[PBE+D3(BJ)] Zn₄Si₃GeN₈ [#1] (remark: doubtful: it includes the strain energy of another functional's geometry): ΔE_mix vs. P21/c ZnGeN₂ and P21/c ZnSiN₂ = 4.346 meV atom⁻¹
[DFT (LDA)] Zn₂SiGeN₄ [#4] (remark: doubtful: it includes the strain energy of another functional's geometry): ΔE_mix vs. P21/c ZnGeN₂ and P21/c ZnSiN₂ = 2.803 meV atom⁻¹